First-principles data

compound & space group & method & bulk modulus [GPa] \\
\hline
CdBeSi2P4 & I-4 & r²SCAN+rVV10 & 92 \\
BaCd4Ge2 (barium cadmium germanide) & Cmmm & DFT-r2SCAN & 53 \\